Calculated properties

[PET-OMAD-S (machine-learned potential)] In3Al2AsSb4 [R3m]: C44 = 20.09 GPa, Poisson's ratio (Voigt–Reuss–Hill average) = 0.290, empirical Vickers hardness estimate = 3.421 GPa, longitudinal sound velocity v_l (polycrystalline) = 3.858 km/s, shear sound speed (polycrystalline) = 2.099 km/s, θ_D from the mean sound velocity = 221.9 K
[mBEEF] hexagonal magnesium diboride, +3% uniaxial strain along [11-20], other dimensions held: DOS within ~0.2 eV of E_F = 0.217 states/eV per atom, average electron speed at the Fermi level = 8.605 10⁵ m/s, total energy per atom referenced to zero strain = 11.10 meV atom⁻¹, uniaxial normal stress (compression negative) = 12.84 GPa